DFT results

Within r2SCAN meta-GGA, NbV₃Si₃Ge (space group Pm) (remark: doubtful: it includes the strain energy of another functional's geometry) is found to have a ΔH_f of -0.26 eV atom⁻¹. Within GGA-PBEsol, ordered Hf₀.₅Zr₀.₅N (space group P-6m2) is found to have a ΔH_f of -1.87 eV atom⁻¹. RuCo₃PtSi₁₀ (space group Imm2) was studied in DFT-LDA (remark: doubtful: it includes the strain energy of another functional's geometry), where its ΔH_f equals -0.52 eV atom⁻¹. Within PW91, ordered Sc₀.₇₅In₀.₂₅N (space group P4/mmm) is found to have a ΔH_f of -1.60 eV atom⁻¹. Pb₆SSe₂Te₃ (space group C2/m) was studied in DFT-LDA (remark: doubtful: it includes the strain energy of another functional's geometry), where its ΔH_f equals -0.42 eV atom⁻¹. Within PET-OMAD-S (machine-learned potential), Hf₃NbN₄ (space group Cmmm) is found to have a ΔH_f of -1.76 eV atom⁻¹. Within r2SCAN+rVV10, SnO (space group Cmce) (started as Cmc21) is found to have a ΔH_f of -1.30 eV atom⁻¹. As measured, SnO (romarchite, P4/nmm) has a formation enthalpy of -285.8 kJ/mol. AuInNI (space group R3m) was studied in PET-OMat-S (machine-learned potential) (remark: doubtful: it includes the strain energy of another functional's geometry), where its ΔH_f equals 0.45 eV atom⁻¹. In₂GaSb₃ (space group P3m1) was studied in r2SCAN meta-GGA, where its ΔH_f equals -0.22 eV atom⁻¹. Within SevenNet-l3i5 (machine-learned potential), ordered Cs₀.₅Li₀.₅TaO₃ (space group R3m) is found to have a ΔH_f of -2.48 eV atom⁻¹. Within DFT-LDA, WN (space group P6₃mc) is found to have a ΔH_f of -0.41 eV atom⁻¹. When WN (phase not stated) is measured, the formation enthalpy is -24 kJ/mol. ordered PbZr₀.₅Ti₀.₅O₃ (space group Cm) was studied in MACE-MPA-0+D3(BJ) (machine-learned potential), where its ΔH_f equals -2.57 eV atom⁻¹. Within r2SCAN meta-GGA, ordered LiTa₀.₅Nb₀.₅O₃ (space group C2) is found to have a ΔH_f of -2.81 eV atom⁻¹. cubic perovskite CsNbO₃ was studied in MACE-MPA-0 (machine-learned potential), where its ΔH_f equals -2.34 eV atom⁻¹. Within PET-OMat-S (machine-learned potential), Fe4PtNi2 (space group R-3m) is found to have a ΔH_f of 0.01 eV atom⁻¹. Within SevenNet-l3i5+D3(BJ) (machine-learned potential), BaCdAsF (space group P4/nmm) is found to have a ΔH_f of -1.91 eV atom⁻¹. Within GGA-PBEsol, Ta₂TiCN₂ (space group Pm) is found to have a ΔH_f of -1.01 eV atom⁻¹. Within r2SCAN meta-GGA, GaB₂AsSb₂ (space group Imm2) is found to have a ΔH_f of 0.11 eV atom⁻¹. clinocervantite (SbO₂) was studied in MS2 (remark: doubtful: it includes the strain energy of another functional's geometry), where its ΔH_f equals -1.57 eV atom⁻¹. When Sb2O4 (cervantite, Pna21) is measured, the formation enthalpy is -907.5 kJ/mol (298.15 K). Within TPSS, RuCoInAl (space group P4mm) (remark: doubtful: it includes the strain energy of another functional's geometry) is found to have a ΔH_f of -0.23 eV atom⁻¹. Sn₂N₂S (space group Immm) was studied in revPBE, where its ΔH_f equals 0.29 eV atom⁻¹. Within r2SCAN meta-GGA, PbZr2CGe2 (space group I-4m2) (remark: doubtful: it includes the strain energy of another functional's geometry) is found to have a ΔH_f of 0.02 eV atom⁻¹. ordered InP₀.₄As₀.₆ (space group Imm2) was studied in r2SCAN meta-GGA, where its ΔH_f equals -0.38 eV atom⁻¹. PtCu₃Al₆ (space group Pm) was studied in r2SCAN meta-GGA (remark: doubtful: it includes the strain energy of another functional's geometry), where its ΔH_f equals -0.42 eV atom⁻¹. ordered Na₀.₅Li₀.₅BiO₃ (space group R32) was studied in GGA-PBEsol, where its ΔH_f equals -1.21 eV atom⁻¹. VNbC₂ (space group P4/mmm) was studied in GGA-PBE, where its ΔH_f equals -0.49 eV atom⁻¹. Within DFT-LDA, 4H-ZnS is found to have a ΔH_f of -0.89 eV atom⁻¹. Measurements on ZnS (zinc blende, F-43m) find a formation enthalpy of -203 kJ/mol (298 K). Sn4S7Se (space group R3m) was studied in GGA-PBEsol, where its ΔH_f equals -0.42 eV atom⁻¹. ordered PbS₀.₆Se₀.₄ (space group R-3m) was studied in MACE-MPA-0 (machine-learned potential), where its ΔH_f equals -0.55 eV atom⁻¹. SnPtSSe3 (space group P3m1) was studied in r2SCAN+rVV10 (remark: doubtful: it includes the strain energy of another functional's geometry), where its ΔH_f equals -0.47 eV atom⁻¹. Hf₂Zr₅N₇ (space group C2/m) (C2/m order with 33% unlike pairs) was studied in r2SCAN meta-GGA, where its ΔH_f equals -1.99 eV atom⁻¹. TaSiC₂ (space group P3m1) was studied in GGA-PBEsol, where its ΔH_f equals 0.01 eV atom⁻¹.